First-principles data

| Formula | Symmetry | Case | Theory | Result |
|---|---|---|---|---|
| C18H12AgS12 | P-1 | - | N12 | DOS near EF (about ±0.4 eV) 0.142 states/eV per atom |
| Rb2MnFeC6N6 | Fm-3m | uniaxial strain ε = -0.5% along [111] | r2SCAN-L | DOS near EF (about ±0.4 eV) 0.257 states/eV per atom; spin polarisation near the Fermi level -99.05 %; largest atomic spin magnetic moment 0.935 μB |
| CoTe | I-4m2 | - | r2SCAN-L | DOS near EF (about ±0.4 eV) 1.230 states/eV per atom |
| HfRuGe | Pnma | - | r2SCAN meta-GGA | DOS near EF (about ±0.4 eV) 0.346 states/eV per atom |
| TaMo3Se6Te2 | Cm | uniaxial strain ε = -1% along [100] | rev-vdW-DF2 | DOS near EF (about ±0.4 eV) 0.371 states/eV per atom |
| Hf3TiTa4Si4 | Amm2 | - | DFT (PBEsol) | DOS near EF (about ±0.4 eV) 0.507 states/eV per atom |
| V4ZrS10 | P-3m1 | on the lattice of Hf4ZrS10 | rev-vdW-DF2 | DOS near EF (about ±0.4 eV) 0.780 states/eV per atom; spin polarisation near the Fermi level 85.12 %; largest atomic spin magnetic moment 1.225 μB |
| Cr3Mo3Si2 | R-3 | +2% strain along [1-100], no Poisson relaxation | DFT (PBEsol) | DOS near EF (about ±0.4 eV) 0.638 states/eV per atom; strain-induced change in total energy 6.785 meV atom⁻¹; longitudinal stress in uniaxial tension (+) or compression (−) 8.350 GPa |